LDA run on wurtzite aluminium arsenide, (10-10) surface, t_film = 10.5 Å finished: electron affinity = 4.05 eV [measured: AlAs (F-43m): electron affinity 3.5 eV (approximate value)]
r²SCAN run on 1T-SnSe2 in P-3m1, sheet, 3 layers finished: electron affinity = 5.30 eV [measured: SnSe2 (P-3m1): electron affinity 5.18 eV (n-type)]
PBEsol run on alpha-quartz silicon(IV) oxide in P3221, (0001) surface, t_film = 10.9 Å finished: electron affinity = 4.65 eV [measured: SiO2 (amorphous): electron affinity 0.9 eV (298 K)]
HSE06 run on PtZrSn2S4Se4, neutral Sn_Se (next to 1 Pt and 2 Sn) in a sheet, cell size N_atoms = 36 (remark: doubtful) finished: electron affinity = 5.11 eV
r²SCAN run on ZnSnO3 (zinc tin trioxide) in C2/m, (100) surface, t_film = 12.6 Å finished: electron affinity = 5.29 eV
LDA run on SnGeSe2 in Pmc21, sheet, 2 layers (remark: doubtful) finished: electron affinity = 4.30 eV
HSE06@PBE run on B3 magnesium selenide, (110) surface, t_film = 12.6 Å finished: electron affinity = 3.26 eV
rSCAN run on LiScO2 in P41212, (001) surface, 9.9 Å film finished: electron affinity = 1.40 eV